Crystal  Symmetry  System  Method  Remark  Theoretical electronic band gap [eV]  experiment
Cd2Mn3SSe4  R3m  -  HSE06 hybrid DFT  not the ground state  1.38  -
sellaite (MgF₂)  -  started as rutile  r2SCAN+D4  -  8.11  band gap = 12.0 eV
Ga5N3As2  R3m  on the lattice of Ga5N3P2  HSE06 hybrid DFT  -  0.00  -
monoclinic NaHS  P2₁/m  -  HSE12  -  4.72  -
Sr2CdSb2  Cmc21  -0.5% uniaxial strain along [001]  revM11  -  5.15  -
TaZrVN3  P3  on the lattice of TaNbVN3  HSE06 hybrid DFT  -  0.00  -
Mg2STe  P3m1  at 1 GPa  DFT (PBEsol)  -  1.48  -
hexagonal TiAl₂  P6₂22  -  HISS  -  0.00  -